## NaGdFe2Ti4O12 (space group P42mc)
r2SCAN+U results
bulk modulus: 187 GPa

## ZnSb3O8 (space group No. 71)
r2SCAN results
bulk modulus: 182 GPa

## AlTa3N6 (space group No. 206)
r2SCAN results
bulk modulus: 270 GPa

## BaSrSn (space group F-43m)
r2SCAN results
bulk modulus: 24 GPa

## Ca4Al5O10(AsO4) (space group Cm)
r2SCAN results
bulk modulus: 99 GPa

## Ge5Te6 (space group No. 166)
r2SCAN+rVV10 results
bulk modulus: 40 GPa

## Ba7Ru2O12 (space group No. 18)
r2SCAN results
bulk modulus: 72 GPa

## AlAsO4 (space group I-4)
r2SCAN results
bulk modulus: 23 GPa
observed: AlAsO4 (trigonal, P3121): bulk modulus 36 GPa

## AlSeBr (space group No. 156)
r2SCAN+rVV10 results
bulk modulus: 26 GPa

## ScIn3Ga6O12N2 (space group P3m1)
r2SCAN results
bulk modulus: 196 GPa

## Ta2Nb2C3S2 (space group No. 164)
r2SCAN+D4 results
bulk modulus: 108 GPa

## Y2InB2 (space group No. 187)
r2SCAN results
bulk modulus: 91 GPa

## SrCa3Al2Si6 (space group No. 164)
r2SCAN results
bulk modulus: 57 GPa

## Li3Ba2AgTe4 (space group No. 26)
r2SCAN results
bulk modulus: 32 GPa

## Sc3O4 (space group Cmmm)
PBEsol results
bulk modulus: 147 GPa

## InGaSe3 (space group No. 160)
r2SCAN+rVV10 results
bulk modulus: 37 GPa

## BaMnAsF (space group No. 129)
r2SCAN results
bulk modulus: 53 GPa

## Sc4HfN5 (space group I4/m)
PBEsol results
bulk modulus: 228 GPa

## NaZnSb (space group No. 61)
r2SCAN results
bulk modulus: 44 GPa

## tetragonal PdBi2
r2SCAN results
bulk modulus: 52 GPa

## Mg2Fe3GeSi2N8 (space group No. 81)
r2SCAN results
bulk modulus: 184 GPa

## ZnInNS (space group No. 160)
r2SCAN+rVV10 results
bulk modulus: 108 GPa

## Pd17Ga5Th10O18 (space group No. 139)
r2SCAN results
bulk modulus: 180 GPa

## Pb2Sb2O7 (space group No. 152)
r2SCAN results
bulk modulus: 131 GPa